Calculated properties

Si3C5, sheet, -1.6% biaxial strain in its plane
functional: Tersoff (force field)
ΔE vs. the undeformed cell: 11.92 meV per atom
average in-plane stress σ2D (+ tensile, − compressive): -7.539 N/m

ordered ThNBr0.5Cl0.5 (P21/m), biaxially strained by -3% in the (001) plane
functional: r2SCAN meta-GGA
ΔE vs. the undeformed cell: 16.39 meV per atom
average of the two in-plane principal stresses (tension taken as positive): -4.516 GPa

spinel ZnGa2O4 (Fd-3m), +1% uniaxial strain along [111]
functional: DFT (PBEsol)
ΔE vs. the undeformed cell: 0.736 meV per atom
uniaxial stress (+ tensile, − compressive): 2.836 GPa

ZnSiS3 (Cc), ε_[001] = +1.5%, uniaxial
functional: DFT (PBEsol)
ΔE vs. the undeformed cell: 1.173 meV per atom
uniaxial stress (+ tensile, − compressive): 1.315 GPa

WTiSi2 (Pmc21), biaxially strained by +1% in the (001) plane
functional: PET-OMat-S (machine-learned potential)
ΔE vs. the undeformed cell: 2.507 meV per atom
average of the two in-plane principal stresses (tension taken as positive): 2.724 GPa

ferroselite (FeSe2), ε_[001] = +1.5%, uniaxial
functional: DFT (PBE)
remark: doubtful
ΔE vs. the undeformed cell: 2.204 meV per atom
uniaxial stress (+ tensile, − compressive): 2.910 GPa

YScAlN3 (Imm2), -3% biaxial strain in the (010) plane, other dimensions held
functional: PET-OMat-S (machine-learned potential)
ΔE vs. the undeformed cell: 33.85 meV per atom
average of the two in-plane principal stresses (tension taken as positive): -16.89 GPa

Hf5Zr2N7 (C2/m), biaxially strained by +1% in the (010) plane
functional: PET-OMAD-S (machine-learned potential)
ΔE vs. the undeformed cell: 3.313 meV per atom
average of the two in-plane principal stresses (tension taken as positive): 4.583 GPa

2H-WSe2 (P63/mmc), -1.2% biaxial strain in the (0001) plane
functional: r2SCAN+D3(BJ)-ATM
ΔE vs. the undeformed cell: 4.569 meV per atom
average of the two in-plane principal stresses (tension taken as positive): -2.987 GPa

ScCu2GaO4 (P-3m1), ε_[0001] = -1.6%, uniaxial
functional: MACE-MPA-0 (machine-learned potential)
ΔE vs. the undeformed cell: 2.865 meV per atom
uniaxial stress (+ tensile, − compressive): -4.581 GPa

ordered In0.5Ga0.5N (P3m1), biaxially strained by -0.75% in the (0001) plane
functional: GFN1-xTB (tight binding)
ΔE vs. the undeformed cell: 0.843 meV per atom
average of the two in-plane principal stresses (tension taken as positive): -1.226 GPa

BaPbZr2O6 (Pmm2), uniaxially strained by +1% along [010], zero transverse strain
functional: SevenNet-0 (machine-learned potential)
ΔE vs. the undeformed cell: 1.112 meV per atom
uniaxial stress (+ tensile, − compressive): 2.277 GPa

In3GaTe4 (I422), +4.5% biaxial strain in the (001) plane
functional: PET-MAD-S 1.6 (machine-learned potential)
ΔE vs. the undeformed cell: 15.14 meV per atom
average of the two in-plane principal stresses (tension taken as positive): 1.563 GPa

Bi3InS3Se3 (R3m), -2% biaxial strain in the (001) plane
functional: PET-MAD-S 1.6+D3(BJ) (machine-learned potential)
ΔE vs. the undeformed cell: 6.359 meV per atom
average of the two in-plane principal stresses (tension taken as positive): -1.970 GPa

ordered InP0.5As0.5 (Pmn21), applied [010]–[001] shear of +2.25%
functional: DFT (PBEsol)
ΔE vs. the undeformed cell: 0.990 meV per atom
τ: 0.526 GPa

In3Al2As5 (R3m), +2% biaxial strain in the (0001) plane, other dimensions held
functional: DFT (PBEsol)
ΔE vs. the undeformed cell: 9.115 meV per atom
average of the two in-plane principal stresses (tension taken as positive): 2.694 GPa

ordered Sc0.8Al0.2N (C2/m), biaxially strained by +1.5% in the (010) plane
functional: DFT (PBE)
ΔE vs. the undeformed cell: 6.737 meV per atom
average of the two in-plane principal stresses (tension taken as positive): 6.610 GPa

ordered Ba0.5Sr0.5ZrO3 (P4/mmm), ε_[100] = +1.6%, uniaxial
functional: MACE-MPA-0 (machine-learned potential)
ΔE vs. the undeformed cell: 3.016 meV per atom
uniaxial stress (+ tensile, − compressive): 3.915 GPa

Mn3O4 (I41/amd), +2% biaxial strain in the (100) plane
functional: DFT (PBEsol)
remark: not the ground state; doubtful
ΔE vs. the undeformed cell: 6.112 meV per atom

ordered CuInS0.5Se1.5 (C2), biaxially strained by +1.5% in the (100) plane
functional: PET-MAD-S 1.6 (machine-learned potential)
ΔE vs. the undeformed cell: 1.921 meV per atom
average of the two in-plane principal stresses (tension taken as positive): 0.813 GPa

Hg2AsF (P-6m2), biaxially strained by +0.75% in the (0001) plane
functional: PET-OMat-S (machine-learned potential)
ΔE vs. the undeformed cell: 0.748 meV per atom
average of the two in-plane principal stresses (tension taken as positive): 0.617 GPa

Cd3SeTe2 (P3m1), +1% uniaxial strain along [1-100], other dimensions held
functional: DFT (PBE)
ΔE vs. the undeformed cell: 0.410 meV per atom
uniaxial stress (+ tensile, − compressive): 0.584 GPa

GaAlO3 (Cm), applied [001]–[010] shear of +1.2%
functional: SevenNet-0 (machine-learned potential)
ΔE vs. the undeformed cell: 0.210 meV per atom
τ: 0.546 GPa

La2Sb (I4/mmm), biaxially strained by -0.8% in the (001) plane
functional: PET-OMAD-S (machine-learned potential)
ΔE vs. the undeformed cell: 0.945 meV per atom
average of the two in-plane principal stresses (tension taken as positive): -0.595 GPa